{"compound": "amorphous Mg2Nb2O7 on GaAs", "method": "r2SCAN meta-GGA", "remark": "a learned potential made the glass; this method failed its lab check", "mass density of the insulator [g/cc]": 3.827, "gate dielectric optical permittivity ε_opt": 3.555}
{"compound": "IrSbAs", "space_group": "P21/c", "system": "Se on As's site", "method": "DD-RSH-CAM", "remark": "further charges may be stable", "ε(+1/−1) − Ev [eV]": 0.67, "Ec − ε(+1/−1) [eV]": 0.42}